Computed values

Within r²SCAN ΔSCF on r²SCAN+rVV10 geometries, an N atom (in C5H5N; bonded to 2 C, and to Si of the surface) of reacted pyridine (inserted into a surface Si-Si bond) on fluorine-passivated Si(100)-2×1 surface with a single F on every dimer atom (adsorption density 0.85 nm⁻²) (remark: other products may be lower) is found to have a BE(N 1s) relative to E_vac of the surface prior to adsorption (single-line experimental calibration) of 404.72 eV.
An N atom (bonded to 3 C, and to Ru of the surface) of intact adsorbed NEt3 on pristine ruthenium (0001) substrate (adsorption density 0.99 nm⁻²) was studied in r²SCAN ΔSCF on r²SCAN+rVV10 geometries (remark: its lab check passed, but had no case like this), where its N 1s BE (vs. E_F, one-point calibration to experiment) equals 399.89 eV.
An N atom (in C16H41N4Nb; bonded to 2 C and Nb) of reacted Nb(NtBu)(NEt2)3 (turned into C16H41N4Nb (with H2 from the slab, on O)) on α-cristobalite SiO2(101) with 4.9 single silanols per nm² (coverage 0.61 per nm²) was studied in PBEsol ΔSCF on r²SCAN+rVV10 geometries (remark: its lab check passed, but had no case like this; other products may be lower), where its BE(N 1s) relative to E_vac of the surface prior to adsorption (single-line experimental calibration) equals 403.97 eV.
A surface N atom (bonded to 2 H and Si, and to Al of the adsorbate; donating an H bond to N; level with the adsorbate-free surface's top heavy atom; one of 2 alike) beside the adsorbed product of the step N-H* + AlMe2(OiPr) → N-AlMe(OiPr)* + CH4 on β-Si3N4(0001) surface with 6.0 NH2 and 6.0 NH groups per nm² (adsorption density 0.67 nm⁻²) was studied in PBEsol ΔSCF on r²SCAN+rVV10 geometries (remark: its lab check passed, but had no case like this; the product may have lower forms), where its BE(N 1s) relative to E_vac of the surface prior to adsorption (single-line experimental calibration) equals 402.71 eV and its ΔBE(N 1s) vs. the substrate peak equals 2.16 eV.